Computed values

slab model of the orthorhombic Pca21 HfO2 (111) surface (free-standing, 5 cation layers), polar axis c, with 1 HCl taken up on each face per 45 Å² cell by r²SCAN on r²SCAN+rVV10 geometries (remark: not checked against measurements; sensitive to the arrangement of H) -> vacuum level at the polarization's positive face minus that at its negative face -2.36 eV
slab model of the orthorhombic Pca21 ZrO2 (011) surface (free-standing, 8 cation layers), polar axis c, at -3% biaxial strain, with 1 × (OH⁻ added on the positive face and H⁺ added on the negative face) per 36 Å² cell by HSE06 on r²SCAN+rVV10 geometries (remark: not checked against measurements; it may have no barrier to the lower form; sensitive to the arrangement of H; only metastable) -> vacuum level at the polarization's positive face minus that at its negative face 1.24 eV
slab model of the orthorhombic Pca21 Hf0.5Zr0.5O2 (011) surface (free-standing, 4 cation layers), polar axis c, Hf and Zr in alternate planes, with 3 H2O taken up on each face and 1 × (H⁺ taken off on the positive face and H⁺ added on the negative face) per 37 Å² cell by LDA on r²SCAN+rVV10 geometries (remark: not checked against measurements; sensitive to the arrangement of H) -> vacuum level at the polarization's positive face minus that at its negative face 0.74 eV